Simulation summary

compound  system  method  remark  atoms-in-molecules (AIM) charge on krypton [e]  maximum host-atom displacement [Å]  host strain energy [eV]
SiO₂ (amorphous)  one Kr atom, TS geometry at one supercell's bottleneck, ringed by 8 Si and 8 O atoms and centred 2.05 Å from the nearest atom of the empty host, with a closest Kr–O contact of 2.69 Å  r2SCAN+rVV10  a learned potential made the glass  0.02  0.71  0.91